DFT results

Q: What does PET-MAD-S 1.6 (machine-learned potential) give for a neutral Zr monovacancy (site 3 of 3) in Zr$_{5}$S$_{8}$ in C2/m (Zr-rich environment, 26 atoms per supercell)?
A: The ΔE$_{f}$ is 3.28 eV.

Q: What does HSE06 hybrid DFT give for the (100) surface of Sc2NiIn2Sn4 in Cmmm (6.3 Å film)?
A: The calculated band-gap energy is 0.00 eV.

Q: What does r2SCAN meta-GGA give for Cd$_{2}$SSe in P$\bar{4}$m2?
A: The unit-cell parameter a is 4.251 Å and the c-axis length is 11.98 Å.

Q: What does DFT-LDA give for the (11$\bar{2}$0) YCaS$_{2}$ surface in P6$_{3}$/mmc (film thickness 3.9 Å)?
A: The electronic density of states near the Fermi level (within about 0.2 eV) is 0.606 states/eV per atom.

Task: estimate the GAM result for Ir substituting for Si in chalcopyrite MgSiP2 in I-42d (1 in 10).
Answer: cell spin magnetic moment 0.998 μB and largest atomic spin magnetic moment 0.343 μB

Task: estimate the r2SCAN meta-GGA result for Al$_{2}$GaP$_{3}$ in Cc.
Answer: E$_{f}$ -0.67 eV atom⁻¹

Task: estimate the PET-OMat-S (machine-learned potential) result for YMg$_{3}$Ca$_{2}$ in P4/mmm (remark: without LO-TO splitting).
Answer: top zone-centre optical mode 209 cm^-1

Task: estimate the DFT (PBEsol) result for AlBNSb in P3m1.
Answer: electronic density of states near the Fermi level (within about 0.4 eV) 0.135 states/eV per atom

Q: What does HSE12 give for the (11-20) surface of Cd3HgS2Se2 in R3m (8.4 Å film)?
A: The calculated band-gap energy is 2.40 eV.

Q: What does PET-OMAD-S (machine-learned potential) give for a Sn substitutional on Ga (site 3 of 3) in Al$_{5}$Ga$_{3}$P$_{4}$As$_{4}$ in P1 (site fraction 1/6)?
A: The substitution energy E$_{sub}$ is 0.72 eV.

Task: estimate the r2SCAN+rVV10 result for the (11$\bar{2}$0) MoScO$_{2}$ surface in R$\bar{3}$m (film thickness 9.1 Å) (remark: doubtful: a missing or small moment may come from starting with too little spin, or none).
Answer: γ$_{surf}$ 0.77 J/m2

Task: estimate the r2SCAN+SOC result for GaPtSc in Pnma (remark: doubtful: it includes the strain energy of another functional's geometry).
Answer: E$_{f}$ -1.16 eV atom⁻¹

Q: What does r2SCAN meta-GGA give for neutral Si on the S site in V$_{2}$SiN$_{2}$S$_{2}$ in P$\bar{6}$m2 (28-atom supercell) (remark: doubtful: the moment doesn't fit the electron count, so bands are partly filled on this k-mesh)?
A: The cell spin magnetic moment is 1.128 μB and the largest atomic spin magnetic moment is 0.247 μB.

Task: estimate the AM05 result for a Bi substitutional on Sn in SnIr$_{2}$La$_{5}$ in Fmmm (site fraction 1/4) (remark: doubtful: it includes the strain energy of another functional's geometry).
Answer: substitution energy E$_{sub}$ -0.26 eV

Task: estimate the r2SCAN+D3(BJ) result for a Cd substitutional on Au (11-fold site) in Ag$_{7}$Au$_{4}$ in P$\bar{6}$m2 (site fraction 1/16).
Answer: substitution energy E$_{sub}$ -0.05 eV

Task: estimate the DFT (PBEsol) result for the (100) CrFeYSi$_{2}$ surface in I$\bar{4}$m2 (film thickness 5.8 Å).
Answer: γ$_{surf}$ 2.25 J/m2

Task: estimate the DFT (PBEsol) result for the (100) GaPdRuZr surface in I$\bar{4}$m2 (film thickness 6.3 Å).
Answer: γ$_{surf}$ 2.06 J/m2

Q: What does HSE06 hybrid DFT give for a film with its surfaces parallel to the (100) planes of Al$_{2}$AuPtLa (film thickness ~9 Å, plane indexed on the ordered lattice, Mg replacing the outermost Al atoms)?
A: The electronic density of states near the Fermi level (within about 0.2 eV) is 0.471 states/eV per atom.

Task: estimate the r2SCAN meta-GGA result for Co$_{6}$ScGe$_{4}$Si$_{2}$ in P6/mmm.
Answer: electronic density of states near the Fermi level (within about 0.4 eV) 0.521 states/eV per atom

Q: What does HSE06 hybrid DFT give for an Y substitutional on Sn in chalcopyrite zinc tin phosphide (site fraction 1/8)?
A: The calculated largest gap near E$_{F}$ is 1.754 eV and the calculated HOMO-LUMO gap is 0.000 eV.
As measured, undoped ZnSnP2 (chalcopyrite, I-42d) has a band gap of 1.45 eV.

Task: estimate the DFT-LDA result for a neutral Sr monovacancy in strontium stannate in P2$_{1}$/m (30-atom supercell).
Answer: calculated largest gap near E$_{F}$ 2.034 eV and calculated HOMO-LUMO gap 0.000 eV
As measured, undoped SrSnO3 (Pnma) has a band gap of 4.16 eV.

Task: estimate the PET-OMAD-S (machine-learned potential) result for the (11$\bar{2}$0) Zn$_{2}$PtY$_{3}$ surface in P$\bar{3}$m1 (film thickness 9.8 Å).
Answer: γ$_{surf}$ 0.97 J/m2

Task: estimate the HSE06 hybrid DFT result for the (100) Au$_{2}$CaSi$_{2}$ surface in I4/mmm (film thickness 10.8 Å).
Answer: electronic density of states near the Fermi level (within about 0.2 eV) 0.318 states/eV per atom

Q: What does HSE03 give for the (110) surface of TiRhCu in I4mm (6.7 Å film)?
A: The electronic density of states near the Fermi level (within about 0.2 eV) is 0.588 states/eV per atom.

Q: What does DFT (PBEsol) give for an Al substitutional on Ge in GeSi$_{5}$ in Pm (site fraction 1/8)?
A: The calculated HOMO-LUMO gap is 0.000 eV.

Task: estimate the HSE06 hybrid DFT result for a Cd substitutional on In (5-fold site) in In$_{2}$PdIrBa in Cmme (site fraction 1/12).
Answer: electronic density of states near the Fermi level (within about 0.4 eV) 0.432 states/eV per atom

Task: estimate the r2SCAN+SOC result for the (100) Ti$_{2}$TaSi$_{3}$ surface in P2/m (film thickness 11.2 Å).
Answer: γ$_{surf}$ 1.79 J/m2

Q: What does PBEsol+D3 give for InRb$_{2}$Br$_{5}$ in P4/mmm (remark: doubtful)?
A: The reciprocal of the direction-averaged inverse hole effective mass is 0.992 m_e.

Task: estimate the vdW-DF2 result for Hf5Co2Sb in Fmmm.
Answer: electronic density of states near the Fermi level (within about 0.4 eV) 1.065 states/eV per atom

Q: What does HSE06 hybrid DFT give for Ga substituting for Sn in Pd8AuSn2 in P-1 (1 in 6) (remark: doubtful: it includes the strain energy of another functional's geometry)?
A: The substitution energy E$_{sub}$ is -0.11 eV.

Task: estimate the r2SCAN meta-GGA result for Al$_{2}$Pt$_{2}$FeMnTi$_{2}$ in P$\bar{4}$m2.
Answer: electronic density of states near the Fermi level (within about 0.4 eV) 0.261 states/eV per atom, electron spin polarization in an energy window around E$_{F}$ 31.20 % and largest atomic spin magnetic moment 1.678 μB

Q: What does HSE06 hybrid DFT give for MnS$_{5}$F in P1 (remark: doubtful: it includes the strain energy of another functional's geometry)?
A: The E$_{f}$ is -0.42 eV atom⁻¹.